DFT results

Task: estimate the r2SCAN result for Co2GaAl (Fm-3m).
Answer: volume 11.5 Å³ per atom

Task: estimate the r2SCAN result for cubic KNaPtH6 (F-43m).
Answer: net moment 0.00 μB per atom

Task: estimate the r2SCAN result for rhombohedral Ga3AlO6 (R3).
Answer: energy of formation -2.36 eV per atom

Task: estimate the r²SCAN+rVV10 result for the (10-10) surface plane of trigonal LiSnS2 (P-3m1).
Answer: work function 5.05 eV

Q: What does r²SCAN ΔSCF with a full core hole give for the +0.5% strained, functionalized Si surface made up of H-Si-Si-NH2 dimers?
A: The Si 2p shift of the left atom is 0.24 eV and the Si 2p shift of the right atom is 0.60 eV.

Task: estimate the PBEsol against the same mixture result for Rh3PbB (Pm-3m) (compare: mixture).
Answer: energy in PBEsol above the mixture of its competing phases 44 meV per atom

Task: estimate the VASP (PBEsol with hybrid band edges) result for GaAs with 25% AlAs, doped with 10^16.1 cm⁻³ Cd, grown at 400 °C with anion share 0.5.
Answer: log10 of the holes per cm³ 16.09 and supersaturation -0.0801 eV

Q: What does r²SCAN+rVV10 give for orthorhombic LaPdBi (Pmmn)?
A: The net moment is 0.00 μB per atom.